Simulation summary

Formula; Space group; Case; observed; Functional; Remark; Result
intermetallic Cu4ZnAl3; #51; -; -; DFT-r2SCAN; -; DOS near EF (about ±0.4 eV) 0.189 states/eV per atom
BaTiRhP2; I-4m2; (100) surface, 3.9 Å film; -; DFT-PBEsol; -; DOS near EF (about ±0.2 eV) 0.742 states/eV per atom
Zr4TaC4 (zirconium tantalum carbide); #87; (100) facet, film thickness 10.9 Å; -; DFT-HSE06; -; work function φ 3.19 eV
CsK2Cl3 (cesium potassium chloride); #71; -; -; r2SCAN+SOC; doubtful: it includes the strain energy of another functional's geometry; E_form -2.22 eV per atom
BeSe (beryllium selenide); #129; -; BeSe (F-43m): band gap = 4.0 eV; rVV10; -; "calculated largest eigenvalue gap in the neighborhood of the Fermi level 2.611 eV; calculated energy gap between occupied and unoccupied states 2.611 eV"
Mn4Ga4Al3In; Imm2; -; -; DFT-PBEsol; -; In–neighbour distance averaged over the 10 closest atoms 2.776 Å
intermetallic ScZrIrCo; #216; -; -; DFT-PBEsol; -; "a-axis length 6.366 Å; mass density 9.972 g/cm^3; nearest-neighbor distance averaged over all atoms 2.757 Å; Zr–neighbour distance averaged over the 8 closest atoms 2.757 Å"
TiMo2Al; F-43m; (110) surface, 8.8 Å film; -; r2SCAN+rVV10; -; work function φ 4.56 eV
SrLa2AlO (strontium lanthanum aluminum oxide); #123; Sr_Al^0 center, 30-atom simulation cell; -; DFT-r2SCAN; -; "average nearest-neighbor outward relaxation at the defect site 0.110 Å; maximum displacement of a host atom from its unrelaxed position 0.131 Å"
intermetallic Nb3Pd2; #139; O_i^0 center, 25-atom supercell, Pd-rich conditions; -; DFT-HSE06; doubtful: it includes the strain energy of another functional's geometry; ΔEf -3.23 eV
ZnTe (zinc telluride); #216; Mn_Zn center, 1/16 substitution; -; DFT (LDA); -; "cell spin magnetic moment 5 μB; largest local magnetic moment (spin contribution) 4.634 μB"
intermetallic Ag5Al3; #107; -; -; DFT-PBEsol; -; DOS near EF (about ±0.4 eV) 0.256 states/eV per atom